Simulation summary

Within RPBE, tetragonal BaSrTi$_2$O$_6$ (BST50) (space group P4/mmm) (+1.2% uniaxial strain along [100]) is found to have a strain energy per atom of 1.521 meV atom⁻¹ and a uniaxial stress (+ tensile, − compressive) of 3.163 GPa. Within PET-MAD-S 1.6 (machine-learned potential), WC-type molybdenum mononitride (-2% uniaxial strain along [1-100]) is found to have a strain energy per atom of 4.077 meV atom⁻¹ and a uniaxial stress (+ tensile, − compressive) of -6.648 GPa. Within DFT-PBEsol, RbYS2 (space group R-3m) (+1% biaxial strain in the (11-20) plane) is found to have a strain energy per atom of 1.655 meV atom⁻¹ and a half-trace of the in-plane stress tensor (compression negative) of 0.982 GPa. monoclinic C$_5$Nb$_2$Ta$_8$ (space group C2/m) (+4.5% uniaxial strain along [100]) was studied in PET-OMat-S (machine-learned potential), where its strain energy per atom equals 20.97 meV atom⁻¹ and its uniaxial stress (+ tensile, − compressive) equals 7.997 GPa.